First-principles data

An Ag dopant on a Ru site (Ag$_{Ru}$) in Mo$_{2}$Ru$_{3}$Ni$_{3}$ [P$\bar{6}$m2] (sublattice concentration 1/9) was studied in r2SCAN+rVV10+SOC, where its density of states within about 0.4 eV of the Fermi energy equals 0.795 states/eV per atom.
Within HSE06 hybrid DFT, MnFe2Co3Ni6 [P2/m] (remark: doubtful: the run may have ended in a false, metastable or unconverged electronic or spin state) is found to have a density of states within about 0.4 eV of the Fermi energy of 0.259 states/eV per atom and a spin polarization near E$_{F}$ of -20.07 %.
Within vdW-DF-cx, ordered Sn$_{0.2}$Ge$_{0.8}$ [Imma] is found to have a density of states within about 0.4 eV of the Fermi energy of 0.078 states/eV per atom.
La$_{3}$ZnO$_{6}$ [Cmc2$_{1}$] was studied in BEEF-vdW, where its density of states within about 0.4 eV of the Fermi energy equals 0.937 states/eV per atom.
A W dopant on a Sc site (W$_{Sc}$) (12-fold site) in Sc$_{4}$PdIn$_{3}$ [P4/mmm] (dopant: W, 25%) was studied in HSE06 hybrid DFT, where its density of states within about 0.4 eV of the Fermi energy equals 0.677 states/eV per atom.
Within OFR2, TaMo$_{2}$Se$_{6}$ [Cm] is found to have a density of states within about 0.4 eV of the Fermi energy of 0.365 states/eV per atom.
Within r2SCAN+SOC, a neutral Zn-on-Au antisite (Zn$_{Au}$) (15-fold site) in CaAu$_{6}$Zn$_{6}$ [P6/mmm] (39 atoms/cell) is found to have a density of states within about 0.4 eV of the Fermi energy of 0.307 states/eV per atom.
TaMo2ReSe8 [Pmm2] was studied in r2SCAN+rVV10, where its density of states within about 0.4 eV of the Fermi energy equals 0.388 states/eV per atom, its spin polarization near E$_{F}$ equals 5.14 % and its maximum atom-resolved spin moment equals 0.310 μ_B.